A neutral Ge vacancy (site 5 of 6) in Ge3Si [P3m1] (32-atom cell, Si-rich) was studied in LAK (remark: doubtful: it includes the strain energy of another functional's geometry), where its energy of formation equals 2.9 eV.